Simulation summary

Within r2SCAN+rVV10, CF2 adsorbed on Ru(0001), with a full layer of H in fcc hollows (coverage 0.99 per nm², intact) (remark: at best metastable, as a reacted form is lower in r2SCAN+rVV10; a bond of the surface opens) is found to have a minimum C-Ru distance between adsorbate C and surface Ru of 2.04 Å and a largest change in carbon-fluorine bond length on adsorption of 0.066 Å.